Calculations on a shorted capacitor of wurtzite GaN (0001) between Ti(0001) electrodes (8 cation planes thick, hcp Ti strained to fit the film, single domain, at the interface that the polarization points toward) with r²SCAN+rVV10 (remark: not checked against measurements; an electrode reconstructed; an interface reacted; the film reconstructed here) yield an areal density of contacts between nitrogen in the film and titanium in the electrode of 42.4 per nm², a shortest distance from a film nitrogen atom to an electrode titanium atom of 1.89 angstrom, a mean contact distance between the film's nitrogen and the electrode's titanium atoms of 2.08 angstrom, an areal density of contacts between gallium in the film and titanium in the electrode of 44.0 per nm², a shortest distance from a film gallium atom to an electrode titanium atom of 2.41 angstrom and a mean contact distance between the film's gallium and the electrode's titanium atoms of 2.85 angstrom.
With r2SCAN, we obtain for Nᵢ-N_C in 4H-carborundum (P6₃mc) (4H polytype, charge 0, Cs symmetry, local vibrational mode: the 2nd highest of 5) a harmonic isotopic shift on replacing both ¹⁴N atoms of the defect with ¹⁵N of -27.4 1/cm.
With binary-encounter-Bethe (BEB) theory on Hartree-Fock orbitals with an ωB97M-V threshold, we obtain for gaseous Nb(NtBu)H3 (name: (tert-butylimido)trihydridoniobium) (remark: not checked against measurements; Hartree-Fock's electronic state may differ from DFT's) a total ionisation cross section σ_ion for 70 eV electrons of 18.4 Å², a total ionisation cross section σ_ion for 100 eV electrons of 17.9 Å², a total ionisation cross section σ_ion for 200 eV electrons of 14.1 Å², a total ionisation cross section σ_ion for 500 eV electrons of 8.25 Å² and a total ionisation cross section σ_ion for 1000 eV electrons of 4.99 Å².
Calculations on the reaction C3H9Si* + H2 → C3H10Si + H* at a full inhibitor layer of (dimethylamino)trimethylsilane (bound by SiMe3(NMe2) + H* → SiC3H9* + C2H7N; 2.5 per nm²) on a-HfO₂ with a surface OH coverage of 6.7 per nm² (A = 1.19 nm² per cell) with optB88-vdW//r²SCAN+rVV10 (remark: r2SCAN+rVV10 missed its lab check on layers' densities and losses; one patch of a glass that a learned potential made) yield an E_TS − E_IS, with the adsorbed state as initial state (IS) of 2.48 eV, an energy of the transition state with respect to the separated reactants of 2.31 eV, an energy change of reaction from isolated reactants to adsorbed products of 0.78 eV, a reaction energy from the separated reactants to the separated products of 1.42 eV and a product desorption energy of 0.64 eV.
Calculations on the reaction RuCp2* → Ru(cyclo[CCHCHCHCH])(Cp)* + H* on Ru(0001) precovered with 5.0 O per nm² (1.59 nm² cell) with harmonic transition-state theory on RPBE//rev-vdW-DF2 (remark: may be too fast, as any rise to the separated fragments isn't counted; the reactant is unbound in this method, so this means little) yield a log10(k_1/s⁻¹), forward step, T = 200 °C of 7.6, a log10(k_1/s⁻¹), forward step, T = 300 °C of 8.4 and a log10(k_1/s⁻¹), forward step, T = 400 °C of 9.0.
With harmonic transition-state theory on rev-vdW-DF2, we obtain for AlHI₂(ads) → AlHI(ads) + I(ads) on Al-terminated θ-phase CuAl₂(001) (remark: this method missed its lab check on barriers) a log10(k_1/s⁻¹), forward step, T = 200 °C of 10.8, a log10(k_1/s⁻¹), forward step, T = 300 °C of 11.1, a log10(k_1/s⁻¹), forward step, T = 400 °C of 11.3, a log10(k_rev/s⁻¹) at 300 °C, per site at unit coverages of 11.0 and a log10 γ at 300 °C, γ = reaction probability per gas-surface collision of 0.0.
With HSE06 ΔSCF on r²SCAN+rVV10 geometries, we obtain for a C atom (in C11H24N3Zr; bonded to 3 H and N; C-N 1.47 Å; one of 4 alike) of reacted ZrCp(NMe2)3 (turned into C11H24N3Zr (with H from the slab, on O)) on amorphous SiO₂ surface at a coverage of 4.1 OH per nm² (at a coverage of 0.69/nm²) (remark: not checked against measurements; one small patch, and a learned potential made the glass; the surface is metastable, as it has a lower form; other products may be lower) a C 1s core-level shift relative to C bonded to 3 H and N in gas-phase ZrCp(NMe2)3 of -0.08 eV.
Calculations on the gas-phase reaction SbMe2(hmds) → SbMe2 + hmds (hmds: bis(trimethylsilyl)amido) with r²SCAN-D4//PBE0-D3(BJ) (remark: not checked against measurements) yield a bond dissociation enthalpy at 298 K of 258.9 kJ mol⁻¹.